| Formula | Space group | Functional | Result |
|---|---|---|---|
| Ca3NiSb3 | C2/m | r²SCAN+rVV10 | nearest-neighbour Ni–Sb distance 2.54 Å; shortest Sb–Sb bond length 3.08 Å; nearest-neighbour Ca–Sb distance 3.10 Å |
| RbNaTlBi | R3m | r²SCAN+rVV10 | nearest-neighbour Na–Bi distance 3.06 Å; nearest-neighbour Na–Tl distance 3.32 Å; nearest-neighbour Rb–Tl distance 3.78 Å |
| Na$_{3}$Tl$_{3}$VI$_{8}$ | R$\bar{3}$m | r²SCAN+U+rVV10 | nearest-neighbour V–I distance 2.93 Å; nearest-neighbour Na–I distance 3.17 Å; nearest-neighbour Tl–I distance 3.45 Å |
| Pd$_{8}$InSi$_{2}$ | C2/m | r2SCAN meta-GGA | nearest-neighbour Pd–Si distance 2.37 Å; nearest-neighbour Pd–In distance 2.66 Å |
| SrLaTcN$_{4}$ | P2$_{1}$/m | r2SCAN meta-GGA | nearest-neighbour Tc–N distance 1.79 Å; nearest-neighbour La–N distance 2.48 Å; nearest-neighbour Sr–N distance 2.68 Å |
| Ti$_{3}$Fe$_{8}$Si | R3m | r2SCAN meta-GGA | shortest Fe–Fe bond length 2.38 Å; nearest-neighbour Ti–Fe distance 2.75 Å; nearest-neighbour Fe–Si distance 2.77 Å |
| AgMg$_{2}$WO$_{6}$ | P1 | r2SCAN meta-GGA | nearest-neighbour W–O distance 1.85 Å; nearest-neighbour Mg–O distance 1.99 Å; nearest-neighbour Ag–O distance 2.11 Å |
| C$_{6}$H$_{11}$BrN$_{2}$O | P$\bar{1}$ | r²SCAN+rVV10 | nearest-neighbour H–O distance 0.97 Å; nearest-neighbour H–N distance 1.02 Å; nearest-neighbour C–H distance 1.08 Å; nearest-neighbour C–N distance 1.33 Å; shortest C–C bond length 1.36 Å; nearest-neighbour H–Br distance 2.35 Å |
| Ba$_{2}$MnSi$_{2}$O$_{7}$ | P4$_{2}$/mnm | r²SCAN+U | nearest-neighbour Si–O distance 1.60 Å; nearest-neighbour Mn–O distance 2.06 Å; nearest-neighbour Ba–O distance 2.62 Å |
| Rb$_{5}$InS$_{4}$ | P2$_{1}$/m | r²SCAN+rVV10 | nearest-neighbour In–S distance 2.49 Å; nearest-neighbour Rb–S distance 3.12 Å |
| Na$_{3}$PuCl$_{8}$ | P2 | r²SCAN+rVV10 | nearest-neighbour Pu–Cl distance 2.60 Å; shortest Cl–Cl bond length 2.67 Å; nearest-neighbour Na–Cl distance 2.70 Å |
| V11CrB8 | P2/m | r2SCAN meta-GGA | shortest B–B bond length 1.79 Å; nearest-neighbour V–B distance 2.25 Å; nearest-neighbour Cr–B distance 2.28 Å |
| MnPd$_{7}$Sb$_{2}$ | I4/mmm | r2SCAN meta-GGA | nearest-neighbour Pd–Sb distance 2.64 Å; nearest-neighbour Mn–Pd distance 2.77 Å; shortest Pd–Pd bond length 2.77 Å |
| NaU(SO$_{4}$)$_{2}$·H$_{2}$O | P3$_{2}$21 | r²SCAN+U | nearest-neighbour H–O distance 0.97 Å; nearest-neighbour S–O distance 1.47 Å; nearest-neighbour Na–O distance 2.47 Å; nearest-neighbour U–O distance 2.51 Å |
| Pb$_{2}$MnF$_{11}$ | Ibam | r2SCAN meta-GGA | nearest-neighbour Mn–F distance 1.82 Å; nearest-neighbour Pb–F distance 2.02 Å |
| Pd$_{13}$In$_{3}$ | Amm2 | r2SCAN meta-GGA | nearest-neighbour Pd–In distance 2.72 Å; shortest Pd–Pd bond length 2.74 Å |
| Ca$_{2}$NiSn$_{8}$ | P4/mmm | r2SCAN meta-GGA | nearest-neighbour Ni–Sn distance 2.77 Å; shortest Sn–Sn bond length 2.98 Å; nearest-neighbour Ca–Sn distance 3.30 Å |
| C$_{2}$H$_{6}$MnO$_{6}$ | P2$_{1}$/c | r²SCAN+U+rVV10 | nearest-neighbour H–O distance 0.98 Å; nearest-neighbour H–C distance 1.10 Å; nearest-neighbour C–O distance 1.26 Å; nearest-neighbour Mn–O distance 2.15 Å |
| ScWB$_{2}$ | P2/c | r2SCAN meta-GGA | shortest B–B bond length 1.83 Å; nearest-neighbour W–B distance 2.32 Å; nearest-neighbour Sc–B distance 2.38 Å |
| LaRhPtP$_{2}$ | P4/nmm | r2SCAN meta-GGA | nearest-neighbour Pt–P distance 2.41 Å; nearest-neighbour Rh–P distance 2.47 Å; nearest-neighbour La–P distance 3.21 Å |
| AgHg$_{2}$InTe$_{4}$ | I$\bar{4}$2m | r²SCAN+rVV10 | nearest-neighbour Ag–Te distance 2.77 Å; nearest-neighbour In–Te distance 2.81 Å; nearest-neighbour Hg–Te distance 2.83 Å |
| AgZn$_{2}$F$_{5}$ | Cmcm | r2SCAN meta-GGA | nearest-neighbour Zn–F distance 1.98 Å; nearest-neighbour Ag–F distance 2.41 Å |
| BaAg2SnTe3S | P1 | r²SCAN+rVV10 | nearest-neighbour Sn–S distance 2.42 Å; nearest-neighbour Ag–S distance 2.51 Å; nearest-neighbour Ag–Te distance 2.74 Å; nearest-neighbour Sn–Te distance 2.75 Å; nearest-neighbour Ba–S distance 3.28 Å |
| K3BiO3 | I-43m | r2SCAN meta-GGA | nearest-neighbour Bi–O distance 2.08 Å; nearest-neighbour K–O distance 2.68 Å |